First-principles data

| Compound | Symmetry | Method | Remark | E_f [eV/atom] |
|---|---|---|---|---|
| Ag2CdSiS4 | Pmn2_1 | DFT (PBEsol) | - | -0.48 |
| Sn4SeS4 | I4/m | MS-B86bl | doubtful: it includes the strain energy of another functional's geometry | -0.26 |
| Hf3S2SeTe3 | Cm | r2SCAN+D3(BJ) | - | -1.36 |
| Ba3Al4 | Immm | DFT (LDA) | doubtful: it includes the strain energy of another functional's geometry | -0.21 |
| Mg5In6Al | Immm | r2SCAN+rVV10 | - | -0.08 |
| ordered CdAs0.75P1.25 | P1 | AM05 | doubtful: it includes the strain energy of another functional's geometry | -0.05 |
| YPdGe2 | P2_1/m | optPBE-vdW | doubtful: it includes the strain energy of another functional's geometry | -0.69 |
| Nb7WCo16 | P-43m | DFT (PBEsol) | - | -0.18 |
| Ta3Mo2 | I4/mmm | PET-MAD-S 1.6 (machine-learned potential) | - | -0.20 |
| ordered In0.25Al0.75As0.5Sb0.5 | P3m1 | SCAN | doubtful: it includes the strain energy of another functional's geometry | -0.29 |
| Pd2Au8Al | C2/m | PET-MAD-S 1.6 (machine-learned potential) | - | -0.13 |
| Ti6C3SO | C2 | hybrid DFT (HSE06) | - | -1.36 |
| W4Mn | I4/m | r2SCAN+rVV10 | doubtful: it includes the strain energy of another functional's geometry | 0.13 |
| Ba8Cu5AuZn2 | Fmm2 | hybrid DFT (HSE06) | - | -0.14 |
| Pd8Cu2In | C2/m | hybrid DFT (HSE06) | doubtful: it includes the strain energy of another functional's geometry | -0.32 |
| MgLaSi2 | I4_1/amd | mBEEF | doubtful: it includes the strain energy of another functional's geometry | -0.57 |
| YAgS2 | C2 | PET-OMAD-S+D3(BJ) (machine-learned potential) | - | -1.46 |
| Ru2Ir2Co | R3m | DFT (PBEsol) | - | 0.06 |
| KNa3Ag2SbBi | Pm | hybrid DFT (HSE06) | - | -0.38 |
| Sr4ZnIn3 | P4/mmm | MACE-MPA-0 (machine-learned potential) | - | -0.37 |
| Au3Cu2Zn3 | P-62m | DFT (PBEsol) | - | -0.14 |
| ordered Ta0.5Nb0.5C | I4_1/amd | DFT (r2SCAN) | - | -0.72 |
| Ba2GeAs2 | P2_1/c | PET-OMAD-S (machine-learned potential) | - | -0.88 |
| CaZn2GaAl | Imm2 | optB86b-vdW | doubtful: it includes the strain energy of another functional's geometry | -0.36 |